Simulation summary

Formula & System & Method & Remark & Free energy of the pre-reaction complex with respect to the isolated reactants at 25 °C [kJ mol⁻¹] & Gibbs free energy of the first transition state (Si-F bond formation and H transfer) relative to the separated reactants at 25 °C [kJ mol⁻¹] & Relative Gibbs energy of intermediate 1 (adduct, 25 °C, separated reactants = 0) [kJ mol⁻¹] & Gibbs energy ΔG of the 2nd intermediate (addition complex) relative to the infinitely separated reactants at 25 °C [kJ mol⁻¹] & ΔG(separated reactants → product complex) at 25 °C [kJ mol⁻¹] \\
\hline
Si–O bond cleavage in Si(OSiH$_{3}$)$_{3}$-OSiH$_{3}$ (a cluster model of SiO$_{2}$) by HF in aqueous solution & 3 further explicit waters, etchant at 1 mol/L, associative path & r2SCAN-D4/SMD//B3LYP-D4 & this method missed its lab check & 32.6 & 60.2 & 56.9 & 50.8 & 31.0 \\